Simulation summary

inverse perovskite Ba3SiO, point defect B_Si | r2SCAN+rVV10, against HSE06's band edges | donor energy level below the bottom of the conduction band: 0.20 eV | defect acceptor level above the valence band edge: 0.40 eV | deepest defect transition level, from the nearer of the VBM and CBM: 0.20 eV